First-principles data

A neutral V_Zn center in defect chalcopyrite zinc aluminum selenide (relative to the pure elements, supercell of 35 atoms) was studied in PBE, where its defect formation energy equals 3.29 eV.